Simulation summary

| crystal | space group | system | theory | remark | result |
|---|---|---|---|---|---|
| zinc-blende InP | F-43m | Re on In's site, charge 0 | r²SCAN | - | mean Bader charge per atom for 4 P atoms lying 2.3 Å from the defect center -0.68 e; mean Bader charge per atom for 11 In atoms lying 4.1 Å from the defect center 0.80 e; mean Bader charge per atom for 4 P atoms lying 4.9 Å from the defect center -0.82 e |
| 3C-GaP | - | P vacancy defect paired with the H interstitial, charge +2, atom: P with 4 Ga at 2.30 to 2.41 Å, 3.9 Å from the defect | r²SCAN | - | P Bader charge q (ground state) -0.78 e; change in P Bader charge relative to the perfect crystal 0.02 e |
| hafnon (HfSiO₄) | - | P at the Si position paired with P at the Si position, charge 0, atom: P with 3 O at 1.57 to 1.59 Å and 1 Si at 2.31 Å, part of the defect | r²SCAN | - | P Bader charge q (ground state) 2.30 e |
| interstitial P in amorphous Cu₅₀Zr₅₀ | - | relaxed from the largest voids, site-averaged | r²SCAN | a learned potential made the glass | atoms-in-molecules (AIM) charge on P at the saddle of the easiest diffusion jump -1.56 e; P Bader volume in the transition state for the lowest-barrier migration hop 20.5 Å^3; magnetic moment on P at the transition state for the lowest-energy-barrier hop 0 μ_B; NN distance of P (saddle point, lowest-barrier hop) 2.35 Å |